compound  space group  theory  volume [Å³/atom]
Ru₃CoAl₄ intermetallic  #139  PBEsol  13